First-principles data

Q: What does HSE06 hybrid DFT give for the vacancy–C complex (V_P–C_P) in zinc-blende indium phosphide (charge +1, spin 1/2, about Cs symmetry, nucleus: In with 4 P at 2.55 to 2.58 Å, 4.1 Å from the atom with the most spin) (remark: this charge is never the stable one; the isotropic part lacks core polarization)?
A: The Fermi contact hyperfine parameter a of ¹¹⁵In is 43.9 MHz and the anisotropic ¹¹⁵In hyperfine interaction constant b (A∥ = a + 2b) is 4.04 MHz.

Task: estimate the r2SCAN on HSE06 geometries result for a Cr dopant on an In site in bixbyite indium oxide [Ia3̄, cubic] (charge +2, spin 1/2, on the In site with 6 O at a mean 2.19 Å, about C2 symmetry, nucleus: In with 5 O at 2.14 to 2.17 Å, 3.47 Å from the atom with the most spin, mean of 2 alike) (remark: the isotropic part lacks core polarization).
Answer: Fermi contact hyperfine parameter a of ¹¹⁵In 40.8 MHz and anisotropic ¹¹⁵In hyperfine interaction constant b (A∥ = a + 2b) 1.07 MHz

Task: estimate the r2SCAN on HSE06 geometries result for F on O's site next to In on Hf's site in monoclinic HfO2 [P21/c] (charge -1, spin 1/2, on the O site with 3 Hf at a mean 2.08 Å, about C1 symmetry, nucleus: In with 6 O at 2.16 to 2.41 Å and 1 F at 2.28 Å, part of the defect and with the most spin) (remark: this charge is never the stable one; the isotropic part lacks core polarization).
Answer: Fermi contact hyperfine parameter a of ¹¹⁵In 12319 MHz and anisotropic ¹¹⁵In hyperfine interaction constant b (A∥ = a + 2b) 11.0 MHz

Q: What does r2SCAN on HSE06 geometries give for Tc on Ga's site in InGaZnO4 [P2/m] (Ga and Zn ordered in rows, charge +1, spin 3/2, about Cs symmetry, nucleus: In with 6 O at 2.15 to 2.32 Å, 3.72 Å from the atom with the most spin) (remark: the isotropic part lacks core polarization)?
A: The Fermi contact hyperfine parameter a of ¹¹⁵In is 17.4 MHz and the anisotropic ¹¹⁵In hyperfine interaction constant b (A∥ = a + 2b) is 1.28 MHz.